First-principles data

[r2SCAN+rVV10] one Al atom on an ideal, vacancy-free hexagonal bilayer SiO2 film (free-standing), relaxed adsorption geometry: net Bader charge of Al = 0.07 e, Hirshfeld spin moment of Al = 0.87 Bohr magnetons, N↑ − N↓ = 1 Bohr magnetons, closest Al–O distance = 3.20 Å, closest Al–Si distance = 3.80 Å
[PBE0-D3(BJ) on r2SCAN+rVV10 geometries] SiO2 (amorphous), one NO molecule, in the ring of 7 Si and 7 O forming one cell's limiting constriction, whose centre lies 2.22 Å from the nearest atom of the undistorted network, shortest contact 2.51 Å for N···O (remark: not checked against measurements; a learned potential made the glass; the search can miss sites where the gas takes an electron or reacts): Ea for permeation (highest transition state on the easiest route through the glass vs. the free gas) = 0.61 eV, migration barrier from the lowest-energy site to the highest saddle point on the most favorable path through the glass = 0.87 eV
[ωB97M-V/C-PCM//B3LYP-D4] breaking of the Ge-O bond in a cluster model of GeO2, GeCl3-OGeH3, on reaction with HF2⁻ in the aqueous phase, plus 3 explicit H2O, etchant conc. 1 M, proceeding associatively (remark: this method missed its lab check; no saddle was found, so a constrained structure stands in for it): G(TS1) − G(separated reactants) for Ge–F formation at 25 °C = 50.0 kJ/mol
[transition-state theory on HSE06-D3(BJ)//r2SCAN+rVV10] amorphous Al2O3 with 7.2 OH per nm², 1,3-diisopropylimidazol-2-ylidene adsorbed, 2.22 nm² cell (remark: not checked against measurements; one patch of a glass that a learned potential made; the slab has a lower form): Arrhenius activation energy of molecular desorption at 250 °C = 1.98 eV, decadic logarithm of the molecular desorption rate constant in s⁻¹ at 150 °C = -4.6, decadic logarithm of the molecular desorption rate constant in s⁻¹ at 250 °C = -0.1, decadic logarithm of the molecular desorption rate constant in s⁻¹ at 350 °C = 3.0, decadic logarithm of the molecular desorption rate constant in s⁻¹ at 450 °C = 5.2
[r2SCAN+rVV10] In0.25Ga0.75N(0001) with H background coverage around the reaction site, reaction NH3(g) + CH3* → NH2* + CH4(g) (exchange with a surface group; the molecule's H atom bonds to the surface group's C atom, and the rest of the molecule stays on the surface) at a surface Ga atom, three-quarters of the surface atoms H-terminated, an adjacent Ga among them, A = 1.11 nm² per cell (remark: not checked against measurements; one random arrangement of the alloy): binding energy before reaction (negative if bound) = -1.77 eV, energy of the separated products relative to the separated reactants = -0.42 eV, pre-desorption reaction energy, from separated reactants to adsorbed products = -0.71 eV, E_des of the gaseous product = 0.30 eV
[RPBE//r2SCAN+rVV10] (0001)-oriented LaF3 surface, ligand transfer F* + Si(CH3)4 → CH3* + SiF(CH3)3, which hands CH3 to a top La atom (originally bonded to 9 F), cell area 1.33 nm² (remark: not checked against measurements; includes a rearrangement after desorption; other bonds change too): desorption energy (E_des) of the gas-phase product = -0.83 eV
[DFT (PBEsol)] OH/H-terminated Si(100)-(2×1) (one of each per dimer, all OH on the same side of the dimer row), band of the bend of OH bonded to Si (2 modes per cell) at the reacting site before the step O-H* + MoO2Cl2 → O-MoO2Cl* + HCl, simulation cell of 1.2 nm² (remark: not checked against measurements; rough, from few k-points): per-cell infrared absorption intensity summed over x and y in the surface plane = 250 km/mol
[ωB97M-V//r2SCAN+rVV10] bare anatase TiO2(101) surface, reaction Ti(HCOO)4* + 4 H* (on O) → Ti vacancy holding 4 H + Ti(HCOO)4(g) at a top Ti atom (originally bonded to 5 O), cell area 1.55 nm² (remark: not checked against measurements; the last uptake includes an O atom's return to its site): energy required for desorption of the etch product = 3.87 eV